{"formula": "Si vacancy with added H near the interface of SiO2 on 4H-SiC(11-20)", "case": "2.3 Å into the 4H-SiC from interface 1", "xc": "r2SCAN", "remark": "one site in one model; the defect moves or rebonds away from this site; its rebonding leaves an atom further out short of a bond; the passivant doesn't stay bonded at the defect; its depth differs with its charge; not checked against measurements", "energy of the passivation reaction with atoms taken from or returned to H2 molecules, for a Fermi level in the middle of the 4H-SiC band gap (negative when exothermic) [eV]": -1.37}
{"formula": "a Ga dangling bond (backed by three N) with added H near the interface of Si3N4 on the polar faces of GaN", "case": "0.6 Å into the GaN from interface 1, the Ga face, (0001), of GaN against Si3N4", "xc": "HISS", "remark": "one site in one model; a lower structure may be missing; not checked against measurements", "final-minus-initial energy of the passivation reaction, exchanging atoms with molecular H2, at E_F = E_v + E_g/2 of GaN [eV]": -0.23}
{"formula": "W on Ga's site with added H near the interface of amorphous Al2O3 on β-Ga2O3(-201)", "case": "2.3 Å into the β-Ga2O3 from interface 1", "xc": "HSE06", "remark": "one site in one model; the passivant doesn't stay bonded at the defect; its depth differs with its charge; not checked against measurements", "passivation reaction energy (negative if exothermic) exchanging atoms with H2 molecules (Fermi level at mid-gap of β-Ga2O3) [eV]": -0.92}
{"formula": "an O vacancy with added H near the interface of SiO2 on Si0.75Ge0.25(001) strained to Si", "case": "5.6 Å into the amorphous SiO2 from interface 1", "xc": "r2SCAN", "remark": "one site in one model; not checked against measurements", "final-minus-initial energy of the passivation reaction, exchanging atoms with molecular H2, at E_F = E_v + E_g/2 of Si0.75Ge0.25 [eV]": 0.52}